Calculated properties

formula, symmetry, functional, reflectivity at 450 nm [%], reflectivity at 550 nm [%], reflectivity at 633 nm [%], reflectivity at 650 nm [%]
Al1 Co1 Mn2, "F-43m, no. 216", r2SCAN meta-GGA, 48, 53, 54, 55
NaCl-type ThP, -, r2SCAN meta-GGA, 26, 19, 15, 16
HoPd2Ge2, I4/mmm, r2SCAN meta-GGA, 40, 45, 56, 56
Ag2 Se1, "Cmcm, no. 63", r2SCAN meta-GGA, 41, 36, 37, 37
Cd5 Rh2, "Pbam, no. 55", r2SCAN meta-GGA, 39, 42, 50, 52
Hg, "P6/mmm, no. 191", r2SCAN meta-GGA, 63, 56, 54, 53
Bi1 C1 Ti2, "R-3m, no. 166", r2SCAN meta-GGA, 48, 56, 58, 59
Y6Sb2AsSe3, C2/m, r2SCAN+rVV10, 30, 25, 20, 19
Cr2 P2 Sr1, "I4/mmm, no. 139", r2SCAN meta-GGA, 29, 35, 33, 33
Cu1 Si1 Y2, "Amm2, no. 38", r2SCAN meta-GGA, 37, 47, 50, 50
Ca1 In4 Pd1, "Pmma, no. 51", r2SCAN meta-GGA, 72, 70, 72, 72
PdGa2, Cmce, r2SCAN meta-GGA, 59, 59, 68, 70
NiZn2, P4/mmm, r2SCAN meta-GGA, 38, 53, 60, 61
Be1 Ir2 Ti1, "Fm-3m, no. 225", r2SCAN meta-GGA, 48, 58, 58, 58
Ag1 Au4 Ba2 Si3, "P-4m2, no. 115", r2SCAN meta-GGA, 50, 58, 54, 54
DyNi2Si2, I4/mmm, r2SCAN meta-GGA, 38, 38, 49, 50